SrCa2(PO4)2 [No. 148] was studied in DFT-HSE06, where its net magnetic moment μ equals 0.00 μB/atom.
Within phonons at Γ and the response to a field (r2SCAN+D4), As2Te2Se [No. 166] (temperature: 900, bands: hse06, carriers: holes, doping: 19) is found to have a total (electronic + ionic) dielectric constant passed to AMSET of 223.7 and an effective polar phonon energy of 22 meV.